At the r2SCANh level, NaCu2PSe4 [I-42m] shows a theoretical lowest direct bandgap of 2.066 eV.
At the SevenNet-0+D3(BJ) (machine-learned potential) level, Ge$_{2}$HfO$_{8}$Ti [Cm] shows a lowest q = 0 optical phonon frequency ν$_{opt}$ (minus sign if imaginary) of 87.13 cm-1.
At the HISS level, τ-manganese aluminum (+0.5% [100] uniaxial strain) shows a magnetization M of 2.1 Bohr magnetons per atom.
At the DFT-HSE06 level, F$_{8}$OW$_{2}$ [C2/m] ((001) in-plane biaxial strain of +1.2%) shows a theoretical lowest direct bandgap of 1.181 eV.